Simulation summary

DFT (r2SCAN) run on MoNi3(010) surface (space group Pmmn), terminated by 2 Ni over MoNi finished: work function = 4.76 eV
r2SCAN with HSE06 band edges run on CaTe2O5 (space group P21/c), F on O's site, site 4e at 0.48 0.61 0.09 (remark: further charges may be stable) finished: transition level above valence band (+1/-1) = 3.05 eV, transition level below conduction band (+1/-1) = 1.67 eV
DFT (r2SCAN) run on rosiaite-type CaO6Sb2(10-11) surface, terminated by O over O and Sb finished: outer atoms move out from slab middle (O) = -0.05 Å
r2SCAN with HSE06 band edges run on MgSeO4 (space group Cmcm), interstitial Li, in equilibrium with the phases into which the crystal would decompose (remark: further charges may be stable) finished: formation energy with Fermi level in mid gap = 0.51 eV
hybrid DFT (HSE06) run on Nd3O7Ta(001) surface (space group C222_1), terminated by O over O and NdTa, from the bulk band edges (remark: 4f levels left out) finished: electron affinity = 1.51 eV
r2SCAN+rVV10 run on As4BeCdSn2(001) surface (space group I-4), terminated by a half-occupied layer of CdSn over 2 As, from the bulk band edges finished: ionization potential = 4.35 eV
r2SCAN with HSE06 band edges run on cubic MgO2, S_O (remark: further charges may be stable) finished: transition level above valence band (+1/0) = 1.47 eV, transition level below conduction band (+1/0) = 4.89 eV
r2SCAN+U run on F5MnV(11-2) surface (space group C2/c), terminated by 2 F over F finished: filled surface states above valence top = 0.36 eV, tensile surface stress averaged over directions = 1.0 N/m